Al$_{4}$BInP$_{6}$ in P3m1 by PBEsol => min. optical phonon freq. at Γ (imag. as negative) 45.52 cm^-1
ferruccite (sodium borofluoride) in Cmcm by PBEsol => min. optical phonon freq. at Γ (imag. as negative) 41.90 cm^-1
GaMgNi in Amm2 by r2SCAN => min. optical phonon freq. at Γ (imag. as negative) 80.91 cm^-1
NbPSi in P4/nmm, under +1.5% shear between [001] and [110] by HSE06 => min. optical phonon freq. at Γ (imag. as negative) 119.3 cm^-1